DFT results

- GaAlP2 in P3m1, neutral phosphorus vacancy (V_P) (site 7 of 8), 48-atom cell, from the pure elements: GGA-PBEsol formation enthalpy 3.89 eV
- Fe6GaGe in P-6m2, neutral nitrogen at an interstitial site (N_i), 24-atom cell, from the pure elements: MACE-MPA-0 (machine-learned potential) formation enthalpy -0.23 eV
- ScZn2Ge in P4/mmm, neutral germanium vacancy (V_Ge), 32-atom cell, from the pure elements: GGA-PBEsol (remark: doubtful) formation enthalpy 2.06 eV
- MnAgAl2 in P4/mmm, neutral Mn-on-Ag antisite, 32-atom cell, from the pure elements: r²SCAN formation enthalpy -0.07 eV
- CsAuTe2Se in C2/c, neutral tellurium vacancy (V_Te), 40-atom cell, from the pure elements: WC (remark: doubtful: it includes the strain energy of another functional's geometry) formation enthalpy 0.32 eV
- Pb7SeTe6 in P-1, neutral antisite selenium on the tellurium sublattice (Se_Te) (site 2 of 3), 28-atom cell, from the pure elements: SevenNet-0 (machine-learned potential) formation enthalpy -0.24 eV
- Nb3WSeTe7 in Cm, neutral tellurium vacancy (V_Te) (site 3 of 7), 36-atom cell, from the pure elements: rVV10 formation enthalpy 2.31 eV
- BaCaGa2Si2 in P6_3/mmc, neutral antisite gallium on the silicon sublattice (Ga_Si), 36-atom cell, from the pure elements: PET-MAD-S 1.6 (machine-learned potential) formation enthalpy -0.25 eV